formula & space group & method & result \\
\hline
Al4 O3 Sc10 & I4/mmm & DFT-r2SCAN & electrical resistivity of a square nanowire 8 nm wide at 300 K (r2SCAN, with any SOC correction) 86.6 uOhm cm; electron Drude lifetime τ$_D$ at T = 300 K from r2SCAN, with spin–orbit correction if any 14.2 fs; ρ$_{ph}$(77 K) from Ziman's formula (r2SCAN, with any SOC correction) 8.11 uOhm cm; Drude plasma frequency from r2SCAN, SOC-corrected where applicable 2.06 eV; phonon-limited temperature coefficient of resistivity α (300 K) 0.397 % per K; resistivity anisotropy ρ$_{max}$/ρ$_{min}$ (r2SCAN, with any spin-orbit correction) 3.38 \\
As3 Sb1 Si2 Zn2 & C2 & Boltzmann equation in r2SCAN & r2SCAN BTE coherent share of κ$_{lat}$ at 300 K 0.41 %; highest-to-lowest directional ratio of lattice thermal conductivity κ$_l$ at 300 K obtained by solving the BTE with r2SCAN force constants 1.10; 300 K lattice thermal conductivity (LTC) in the lowest-κ direction from r2SCAN Boltzmann transport calculations 15.81 W/(m·K); mean relative phonon linewidth at 300 K (BTE, r2SCAN) 0.53 %; average lattice thermal conductivity at 300 K from the Boltzmann transport equation with r2SCAN 16.52 W/(m·K) \\